DFT results

Compound	Space group	Case	Method	Result
As₅Ga₄In₂Sb	P3m1, no. 156	under uniaxial strain of +1% in the [112̄0] direction	PET-OMat-S (machine-learned potential)	energy relative to the unstrained cell 0.515 meV/atom; uniaxial stress, positive in tension 0.648 GPa
GeSi	Cc, no. 9	under biaxial strain of -1% in the (010) plane	CHGNet 0.3.0 (machine-learned potential)	energy relative to the unstrained cell 0.815 meV/atom; mean in-plane stress, positive in tension -0.570 GPa
Ga₄SSe₃	R3m, no. 160	+1.6% biaxial strain parallel to (0001), zero out-of-plane strain	BLYP+D3(BJ)	energy relative to the unstrained cell 4.763 meV/atom; mean in-plane stress, positive in tension 1.811 GPa
CdMgO₃Zn	Cm, no. 8	+1.5% shear, axes [010] and [001]	PBEsol+U	energy relative to the unstrained cell 0.508 meV/atom; shear stress 0.851 GPa